crystal  space group  case  method  remark  substitution energy [eV]
Ga4PAs2Sb  R3m, No. 160  Ge substitutional on Sb (Ge(Sb)), 1 in 4  MACE-MPA-0 (machine-learned potential)  -  0.15
AlB2N3  I-4m2, No. 119  Ge substitutional on Al (Ge(Al)), 1 in 5  DFT-PBEsol  -  4.68
SiGe5C6  P31m, No. 157  B substitutional on C (B(C)) (site 2 of 3), 1 in 18  DFT (LDA)  doubtful: it includes the strain energy of another functional's geometry  0.76
Al6PAs3Sb2  P1, No. 1  Sn substitutional on As (Sn(As)) (site 3 of 3), 1 in 6  DFT-PBE  -  1.98